Crystal; Space group; System; Functional; Remark; Transition level (0/+2) above E_v [eV]; Transition level (0/+2) below E_c [eV]
SrZnF4; I41/a; interstitial Zn; DD-RSH-CAM; further charges may be stable; 8.89; 2.96